Simulation summary

With r2SCAN+rVV10, we obtain for a surface W atom (bonded to H and 10 W; level with the adsorbate-free surface's top heavy atom; one of 3 alike) beside reacted HF (split into F (on W) and H (on W)) on W(110) (clean surface) (coverage 0.88 × 10¹⁴ cm⁻²) (remark: other products may be lower) an internuclear distance of the tungsten-hydrogen bond of 2.04 Å, a W-W bond length (min) of 2.70 Å and a longest W–W bond length of 3.18 Å.